{"formula": "Ti₂I₃Br₃", "sg": "Pm", "xc": "PBE+D3(BJ)", "ρ [g cm⁻³]": 4.809, "average nearest-neighbour interatomic distance [Å]": 2.638, "lattice parameter a [Å]": 6.654, "lattice parameter b [Å]": 6.078, "c-axis lattice parameter [Å]": 6.916, "conventional unit cell angle β [°]": 117.9}
{"formula": "AgS₃", "sg": "Im-3m", "xc": "SCAN", "remark": "doubtful: it includes the strain energy of another functional's geometry", "formation enthalpy [eV per atom]": 0.25}